crystal, space group, case, method, remark, result, observed
ReCr2O6 (rhenium chromium oxide), "P4_2/mnm, #136", "(1 0 0) surface plane, 6.7 Å film", DFT-PBEsol, -, magnetic moment 0.7 μB/atom, -
Mg2RhAu4 intermetallic, "I4/mmm, #139", "neutral rhodium on the gold site, 28-atom cell", SCAN+rVV10, -, density of states within about 0.4 eV of the Fermi energy 0.487 states/eV per atom, -
KTlSe2 (potassium thallium selenide), "I4/mcm, #140", "(1 0 0) surface plane, 12.0 Å film", TASK, -, electron affinity (EA) 4.0 eV, -
IrSnSe, P21/c, "(110) surface, 8.6 Å film", DFT-HSE06, doubtful: it includes the strain energy of another functional's geometry, γ_surf 1.4 J/m2, -
Y4PtZn2Al intermetallic, "R-3m, #166", "(11-20) surface plane, 12.4 Å film", DFT-HSE06, -, computed bandgap 0.0 eV, -
HPbSeBr, C2/m, "I substituting for Br, 1 in 6", GAM, doubtful: it includes the strain energy of another functional's geometry, energy of substitution 0.4 eV, -
Pb5STeSe3, "Imm2, #44", -, BLYP, doubtful: the cell and its end members may not have kept one structure, energy relative to the composition-weighted average of Pb5SSe4 and Pb5STe4 in their Immm forms 8.510 meV atom⁻¹, -
Nb5Mo4Al intermetallic, "P4/mmm, #123", "neutral carbon at an interstitial site, 40-atom cell", N12, -, density of states within about 0.4 eV of the Fermi energy 0.722 states/eV per atom, -
ZrAl8B18 (zirconium aluminum boride), "C2/c, #15", middle pair, MS-B86bl, -, density of states within about 0.4 eV of the Fermi energy 0.135 states/eV per atom, -
InP (indium phosphide), "P4_2/mnm, #136", "(1 0 0) surface plane, 10.8 Å film", r2SCAN+D3(BJ)-ATM, -, electron affinity (EA) 3.9 eV, "InP (F-43m): electron affinity 4.3 eV ((100) face, cleaned and annealed surface, UV photoemission)"
MgPb2S2Se, I4/mmm, "As substituting for Se, 1 in 5", DFT-HSE06, -, computed E_gap (HOMO-LUMO) 0.000 eV, -
(1 0 0)-oriented H2MnOCl2 surface, "Pnma, #62", 13.3 Å film, DFT-PBEsol, doubtful: the result may have an error that comes from the set-up or the analysis, max. atomic spin moment m_s 4.246 μ_B, -